DFT results

MACE-MPA-0 (machine-learned potential) run on TaMo3Ir8Co4 [Cm] finished: shear modulus (Hill average) = 159.5 GPa, Young's modulus (Hill average) = 409.9 GPa, highest zone-centre vibration of the computed cell = 218.8 cm⁻¹, energy of mixing from TaIr2Co and MoIr2Co in the Ama2 structure = 5.878 meV/atom, Poisson's ratio (Hill average) = 0.285, longitudinal speed of sound in a polycrystal = 5.616 km/s
HISS run on Y4SnC2Bi (11-20) surface [P-6m2], 3.6 Å film (remark: doubtful) finished: calculated band gap = 0.52 eV
HISS run on Ca3Y (110) surface [P4/nmm], 8.0 Å film finished: density of states within about 0.2 eV of the Fermi level = 0.817 states/eV per atom
HISS run on MgScZr2C [P4/mmm] finished: density of states within about 0.4 eV of the Fermi level = 0.362 states/eV per atom
PET-OMAD-S (machine-learned potential) run on Zn2SSe [Cm], neutral Se-site vacancy (site 2 of 4), 32-atom cell, from the pure elements finished: formation energy = 3.41 eV
PBEsol run on RbPdF6 (11-20) surface [R-3m], 3.9 Å film finished: density of states within about 0.2 eV of the Fermi level = 1.782 states/eV per atom
PBEsol run on InAlBi2 [I-42d], Sn-for-In substitution, 1 in 8 finished: substitution energy = 0.32 eV
r2SCAN run on Ag2HgGeSe4 [I-42m], (100) surface, 14.7 Å film finished: ionization energy = 6.06 eV
r2SCAN run on HfTiSe4 [Imma], neutral F in an interstitial position, 24-atom cell finished: largest shift of a host atom = 0.011 Å
HSE06 run on HgSnS [P3m1], (11-20) surface, 9.9 Å film (remark: doubtful: it includes the strain energy of another functional's geometry) finished: surface energy = 0.01 J/m²
PET-OMAD-S (machine-learned potential) run on TaTi3Si4 [Cmc2_1] finished: volume = 14.6 Å³ per atom
r2SCAN run on NbAsSe5, Mo-for-Nb substitution in a sheet, 1 in 4 finished: lattice constant a = 3.585 Å, lattice constant b = 10.98 Å, height between the outermost atoms = 7.678 Å, mean distance from the doped site to its 8 nearest neighbours = 2.656 Å, change in area per atom = -0.752 %
EAM (force field) run on MoWFe4Pt6 [I4/mmm] finished: bulk modulus = 205 GPa
LDA run on CsYSnCl6 [P312], (11-20) surface, 7.2 Å film finished: electron affinity = 3.09 eV
evGW@r²SCAN run on Sb2Te2O7 [C2/m] finished: calculated band gap = 4.41 eV
r2SCAN run on ThSb, thin (110)-oriented layer, about 11 Å thick finished: density of states within about 0.2 eV of the Fermi level = 0.817 states/eV per atom